Simulation summary

Compound	Space group	Case	Functional	Remark	Result
amorphous In-Zn oxide (In:Zn = 1:2)	-	Zn atom (bonded to 3 O and 1 H; to 4 O without the defect; 1.67 Å from the defect) at an O vacancy holding one H (charge +1; as H on metal; the missing O was bonded to 5 Zn; nearest metals Zn at 1.9 Å, Zn at 2.0 Å, Zn at 2.1 Å, Zn at 2.4 Å and Zn at 2.5 Å)	DFT (r2SCAN)	such values missed their lab check; a learned potential made the glass	⁶⁷Zn C_Q -14.5 MHz; η (EFG) 0.82
the reaction Ni(cyclo[C(CHCH3)CHCHCHCH])* → Ni* + cyclo[C(CHCH3)CHCHCHCH]* on Ni-terminated δ-Ni2Si(100) (axes b < a < c) precovered with 15.3 Si per nm²	-	1.05 nm² cell	RPBE//rev-vdW-DF2	the saddle has no imaginary mode on a rigid slab; DFT didn't follow the whole path; the saddle is mainly another motion than the bond's breaking; it binds differently on the clean surface	transition-state destabilization relative to the clean surface, both energies referenced to the gas (positive = less stable) 0.49 eV
interstitial H in the subsurface region of the Mo/Si-terminated tetragonal MoSi₂(110) surface	-	H: 1.9 at./nm², strongest-binding site 2.15–4.3 Å deep	rev-vdW-DF2	-	height of the hydrogen atom over the uppermost atoms of the pristine surface -3.37 Å; nearest-neighbor H–Si distance 1.79 Å; nearest-neighbor H–Mo distance 1.84 Å; H Bader charge -0.54 e
amorphous In-Ga-Zn oxide (In:Ga:Zn = 1:1:4)	-	Zn atom (bonded to 4 O; 2.51 Å from the defect) at an O vacancy with one H 4.2 Å away (charge -1; as H on metal; the missing O was bonded to 4 Zn; the metals nearest to the vacant site are Zn at 1.5 Å, Zn at 1.7 Å, In at 2.1 Å, Zn at 2.7 Å and Zn at 3.3 Å)	DFT (r2SCAN)	not checked against measurements; a learned potential made the glass; it may ionize in a larger cell; metals trap two of the electrons, and in HSE06 such forms are almost never as stable as charge +1; without the cell's charged background, about 0.2 eV higher per unit of positive charge; with the core hole its sign may differ	Zn 1s binding energy shift without final-state effects, relative to the Zn average in the defect-free film 0.17 eV; initial-state Zn 1s core-level binding energy shift relative to the same atom in the defect-free structure 0.07 eV
amorphous mixed oxide of indium, gallium and zinc in the atomic proportions 3:2:1	-	O atom (bonded to 3 In and 1 Zn at 1.96 to 2.24 Å), non-defective cell, melt-quench realization 6	LAK on r²SCAN geometries	such values missed their lab check; a learned potential made the glass	nuclear quadrupole coupling constant C_Q of ¹⁷O -1.90 MHz
β-Si3N4(0001) with 6.0 NH2 and 6.0 NH per nm²	-	band of the bend of CH bonded to two C (the 3rd highest in wavenumber of 9 such; 2 modes per cell) at the reacting site after the step N-H* + SiPh(OMe)3 → N-SiPh(OMe)2* + MeOH, 1.5 nm² cell	r²SCAN+rVV10	such values missed their lab check in r2SCAN+rVV10; the product may have lower forms	harmonic freq. (intensity-weighted avg.) 1205 1/cm; harmonic frequency of the deuterated isotopologue (D replacing H) 884 1/cm
bare 4H-SiC(112̄0)	-	Si atom (in C2H6ClSi; bonded to 2 C and Cl, and to C of the surface) of reacted SiMe3Cl (split into C2H6ClSi (on C and Si) and CH3 (on Si)), adsorption density 0.93 nm⁻²	HSE06 ΔSCF on r²SCAN+rVV10 geometries	not checked against measurements; other products may be lower	Si 2p3/2 core-electron binding energy shift (ΔCEBE) from the Si site with 3 C and one Cl as bonded neighbours in an isolated SiMe3Cl molecule 0.18 eV
hydroxylated α-Al₂O₃(11̄02) slab bearing 4.1 terminal and 4.1 bridged OH per square nanometer of surface	-	band of the O-H stretch of hydrogen-bonded OH bonded to three Al (the higher in wavenumber of 2 such; one mode per cell) at the reacting site after the step O-H* + HfCl4 → O-HfCl3* + HCl, 1.2 nm² supercell	rev-vdW-DF2	such values missed their lab check in r2SCAN+rVV10; the product may have lower forms	harmonic vibrational wavenumber ν̃ 2590 1/cm
Nb3B4	Immm	(100) top surface, current in that plane and perpendicular to [010], single crystal with fully diffuse surfaces	r²SCAN + a Boltzmann size-effect model	not checked against measurements; its bulk resistivity comes from a calculation that missed its lab check	ρ(295 K) of a square wire, w = h = 5 nm 35.0 μΩ-cm; ρ(295 K) of a square wire, w = h = 10 nm 23.1 μΩ-cm; ρ(295 K) of a square wire, w = h = 20 nm 17.1 μΩ-cm
hexagonal La₂O₃	P3̄m1, no. 164	nearest-neighbor Hᵢ–Zr_La pair, charge +2, C1 symmetry, local vibrational mode: the 2nd highest of 3 found about its light atoms, a bend or wag of H across its bond to O	HSE06 at r²SCAN's lattice	the structure may be metastable in r2SCAN; further local modes may be missing	ω_harm 1125 1/cm
magnesium at the coincidence-lattice interface of iridium (111) with the nitrogen-terminated (111) face of TiN	-	1.02 nm² of interface per solute atom, surface cell ratio 16:13, relative rotation 13.9°, residual TiN strain 0.8% / 0.8%	RPBE	the same calculation in r2SCAN missed its lab check; an idealized interface, with no sites tried inside the TiN	free-surface minus interface segregation energy per solute atom (Rice-Wang, negative = embrittling), with the solute on the Ir fracture surface -0.79 eV
amorphous HfO₂ surface at a coverage of 6.7 OH per nm²	-	C atom (in C6H17HfN2O; bonded to 3 H and C; one of 2 alike) of the adsorbed product of the step O-Hf(NEtMe)3* + H2O → O-Hf(NEtMe)2(OH)* + HNEtMe (earlier: Hf(NEtMe)4 binds at O-H and loses NEtMe as HNEtMe), adsorption density 0.84 nm⁻²	r²SCAN ΔSCF on r²SCAN+rVV10 geometries	its lab check passed, but had no case like this; one small patch, and a learned potential made the glass; the product may have lower forms	C 1s core-level binding energy (CLBE, from the surface's pre-adsorption vacuum level, aligned to one measured peak) 289.13 eV
adsorbate-free Ru(0001)	-	C atom (in C7H9; bonded to 3 H and C) of the adsorbed product of the step Ru(EtCp)2 → Ru(EtCp)* + EtCp*, adsorption density 0.99 nm⁻²	r²SCAN+rVV10	the product may have lower forms	shortest C–H bond 1.09 Å; distance from C to its farthest bonded H neighbor 1.10 Å; bond length d(C-C) 1.52 Å; height relative to the topmost heavy atom of the surface before adsorption 3.3 Å
near-interface oxygen interstitial in SiO₂/Si(001) model 3	-	2.4 Å from interface 1 in a-SiO₂, bonded to 2 Si for q = 0 and to 2 Si for q = -2	hybrid DFT (HSE06)	one site in one model; its depth differs with its charge	total spin magnetic moment (q = -2) 0.00 μ_B; nearest-neighbor distance of the O atom, to Si, charge state -2 1.661 Å; IAO atomic charge of O for the defect in charge state -2 -0.97 e
initially bare Si(111), with adatoms and rest atoms (2×2), then modified (added H: 2.6 per nm²)	-	recoil ejection of SiH from the surface, center-of-mass impulse on SiH along the outward normal, with its Si atom 2.86 Å below the highest atom and 3 Si-Si bonds to the substrate, cell area 1.54 nm², T = 0 K	RPBE on r²SCAN geometries	the same calculation in r2SCAN missed its lab check on differences between elements' cohesive energies	unrelaxed removal energy of neutral SiH (all atoms fixed) 6.21 eV
Ir(EtCp)(chd) adsorbed on Ir(100)	-	chd: 1,3-cyclohexadiene	RPBE//rev-vdW-DF2	the same calculation in rev-vdW-DF2 missed its lab check; an adsorbed state has a lower form, perhaps behind a barrier	adsorption energy E_ads (negative = bound) 0.07 eV; formation energy (reference species: Ir(s), CH₄(g), H₂(g)) 15.94 eV
a shorted capacitor of polar (Pca21) Hf0.5Zr0.5O2 (111) between Pt(111) electrodes	-	6 cation planes thick, ordered alloy, fcc Pt strained to fit the film, abrupt single-domain model, polarization counted from cubic fluorite, with Ta in place of all the outermost cations and 1/2 O added for each outermost cation at its top interface, polarized away from the top interface	HSE06 band edges on the r²SCAN+rVV10 line-up	this method missed its lab check; an electrode reconstructed	φ_Bn at the interface where P points from the electrode into the film 2.19 eV; Schottky barrier for electrons Φ_Bn (P toward the contact) 2.77 eV; hole Schottky barrier height with polarization pointing away from the interface 3.53 eV; hole Schottky barrier height with polarization pointing toward the interface 2.94 eV
SiH₃Cl* → SiH₂Cl* + H* on NiSi(111), Ni/Si termination, 1.9 OCH(CH3)CH2NMe2 per nm² precoverage	-	1.54 nm² cell, dmap: 1-dimethylamino-2-propoxide	rev-vdW-DF2	this method missed its lab check on clean surfaces' barriers; the layer has a lower arrangement that the search missed	forward activation barrier from the adsorbed reactant 0.15 eV; E_TS − E(gas-phase reactant) -0.52 eV
OH/H-terminated AlN(101̄0) (one OH on each surface Al, one H on each surface N)	-	band of the bend of OH bonded to Al (the lower in wavenumber of 2 such; one mode per cell) at the reacting site after the step O-H* + MoO2Cl2 → O-MoO2Cl* + HCl, 0.9 nm² supercell	r²SCAN+rVV10	the product may have lower forms	harmonic vibrational wavenumber ν̃ 677 1/cm
Mg/Ta co-substituted Pca2₁ Hf₀.₅Zr₀.₅O₂ (Mg on 6.25% of cation sites, Ta on 12.5% of cation sites)	-	no applied stress, one quasirandom Hf₁₃Zr₁₃Ta₄Mg₂O₆₄ supercell, single-domain homogeneous reversal by way of the T phase (P4_2/nmc)	DFT (r2SCAN)	the same calculation in r2SCAN+rVV10 missed its lab check; the tetragonal structure is distorted; real films switch at far lower fields	intrinsic E_c from the steepest slope of the path (forward) 10.1 MV/cm; homogeneous-switching coercive field from the path's steepest slope, backward 11.7 MV/cm
Ru₂Al₃	I4/mmm, no. 139	Na_Ru defect, chemical potentials bounded by the elemental phases or spontaneous vacancy formation, competing compounds not considered	DFT (r2SCAN)	not checked against measurements	Na impurity formation energy in the Ru-rich limit, referenced to bulk Na 3.56 eV; Na impurity formation energy in the Al-rich limit, referenced to bulk Na 1.64 eV
Cl loss from SiH₂Cl₂* to give SiH₂Cl* and Cl* on the Si-terminated (101̄2) facet of NbSi₂ already carrying 16.3 F adatoms per nm²	-	1.53 nm² surface supercell	harmonic transition-state theory on optB88-vdW//rev-vdW-DF2	the same calculation in rev-vdW-DF2 missed its lab check on clean surfaces' barriers; the surface itself rearranges; the layer rearranges into a lower form than its reference; it may split as it lands; the layer has a lower arrangement that the search missed; the barrier may be far too high, as the path may not begin at the reactant's lowest pose; counts from the reactant's rearranged layer; the top may be too high, as its layer is in a higher form than the reactant's; may include a further rebuilding of the surface	lg(k_fwd/s⁻¹) at 200 °C -45.3; lg(k_fwd/s⁻¹) at 300 °C -35.3; lg(k_fwd/s⁻¹) at 400 °C -28.2
c-BN	-	substitutional vanadium impurity at the B site	r²SCAN with HSE06 band edges	this method missed its lab check	highest stable defect charge state 2 e; lowest charge state that is stable -1 e
ordered AlSb₀.₅As₀.₅	P4̄m2, no. 115	Ge_Al defect, ordered phase of the alloy	r²SCAN+rVV10	-	Bader charge on Ge for defect charge state q = +1 0.29 e
sellaite (MgF₂)	-	Be_Mg defect	r²SCAN with HSE06 band edges + a polaron self-interaction correction	-	E_ZPL (electron capture, initial charge +1) 7.34 eV; Franck–Condon shift for electron capture at charge +1 1.98 eV; mean phonon energy ħω for electron capture at q = +1 56 meV; lower limit of the Huang-Rhys parameter for electron capture at q = +1 35.4; classical barrier for electron capture by multiphonon emission at a center of charge +1 3.62 eV; FWHM at room temperature of the luminescence from electron capture by a centre of charge +1 0.88 eV
O_i near the a-Hf₀.₅Zr₀.₅O₂/a-SiO₂ interface	-	interface 1, 4.0 Å into a-Hf₀.₅Zr₀.₅O₂, bonds to 3 Hf + 1 O (q = +2) and to 1 Hf + 1 Si (q = -2)	TASK	one site in one model; the glass itself may hold the carrier; includes a wider rearrangement of the stack; the defect moves or rebonds away from this site; not converged with the cell's size; its depth differs with its charge; the same calculation in HSE06 missed its lab check	trap energy E_T − E_V for the 0/-2 transition, with respect to the a-Hf₀.₅Zr₀.₅O₂ valence band 0.66 eV
amorphous indium-gallium oxide (2:1 In:Ga)	-	12 O atoms (those within 4 Å of the defect) at interstitial H (charge -1; as H on metal; nearest metals Ga at 1.6 Å, In at 2.1 Å, In at 2.6 Å, In at 3.2 Å and In at 3.5 Å)	DFT (r2SCAN)	not checked against measurements; a learned potential made the glass; usually not the lowest form at this charge; without the cell's charged background, about 0.2 eV higher per unit of positive charge	average defect-induced change in the initial-state O 1s binding energy of the same atoms -0.20 eV
VC	Fm-3m	interstitial F, most stable site, F takes a site of C and pushes that atom out, F next to 6 V and 4 C, host C displaced off the lattice sites, F taken from HF with release of H2	DFT (r2SCAN)	not checked against measurements; run without spin, though r2SCAN would give the crystal moments	dissolution energy neglecting zero-point vibrations 2.71 eV; solution energy E_sol including zero-point energy 2.65 eV
a-InGaZnO₄ model prepared by cooling at 3 K/ps	-	H on metal at an O vacancy holding one H (charge +1)	HSE06 on r²SCAN geometries	such values missed their lab check, which had only other elements; a learned potential made the glass; some sites include a lasting rearrangement of the glass	²H quadrupole coupling e²qQ/h (C_Q), average magnitude over 24 sites 0.059 MHz; lower end of the range of ²H C_Q magnitudes at 24 sites 0.029 MHz; ²H C_Q magnitude (max. of 24 sites) 0.102 MHz; ²H C_Q magnitude std. dev. (1σ, 24 sites) 0.018 MHz
monoclinic (P21/c) Hf₀.₅Zr₀.₅O₂ with N on 3.12% of the anion sites and F on 3.12% of the anion sites	-	no applied stress, one SQS realization with cell contents Hf₁₆Zr₁₆O₆₀N₂F₂	hybrid DFT (HSE06)	-	mean static dielectric constant at fixed strain 17.8; smallest eigenvalue of the static ε_r tensor at zero strain change 15.4; intermediate principal clamped static permittivity ε^S 18.6; greatest principal value of the static relative permittivity tensor at zero strain change 19.5
amorphous indium-gallium oxide (3:1 In:Ga)	-	O atom (bonded to 3 In and 1 Ga; to 2 In and 1 Ga without the defect; 2.52 Å from the defect) at interstitial H (charge -1; as H on metal; nearest metals In at 1.9 Å, In at 2.0 Å, Ga at 2.7 Å, In at 3.2 Å and In at 3.2 Å)	DFT (r2SCAN)	such values missed their lab check; a learned potential made the glass; usually not the lowest form at this charge; includes a lasting rearrangement of the glass	nuclear quadrupole coupling constant C_Q of ¹⁷O -1.47 MHz; η (EFG) 0.87
amorphous In-Ga oxide (In:Ga = 1:2)	-	O atom (neighbours Ga at 1.80 Å (which has 4 O), In at 2.02 Å (6 O), In at 2.22 Å (7 O)), defect-free, quenched sample 7, 1 eV broadening, energy scale calibrated to ZnO's measured peak	r²SCAN with a full core hole	not checked against measurements; a learned potential made the glass	oxygen K-edge photoabsorption cross section at peak 1 of 3 0.92 Mb; oxygen K-edge photoabsorption cross section at peak 2 of 3 0.78 Mb; photoabsorption cross-section σ at the 3rd of 3 O K-edge peaks 0.65 Mb